Simulation summary

transition-state theory on RPBE//r²SCAN+rVV10 run on clean Si(001) 2×1 surface, four-dimer cell, reaction Ge2H6(g) → GeH3* + GeH3* (dissociative adsorption; the two halves go to facing atoms of two dimer rows) at whichever two nearby dimer atoms give the lowest path (bare Si and bare Si), 1.18 nm² cell (remark: r2SCAN+rVV10 missed its lab check on barriers; a spin crossing wasn't calculated; a state with two lone dangling bonds may have a lower, spin-polarized form) finished: log10(rate/s⁻¹) per free site from the gas at 1 Torr, 400 °C = -4.7, log10(rate/s⁻¹) per free site from the gas at 1 Torr, 600 °C = -3.2, log10(rate/s⁻¹) per free site from the gas at 1 Torr, 800 °C = -2.2, log10(rate/s⁻¹) per free site from the gas at 1 Torr, 1000 °C = -1.5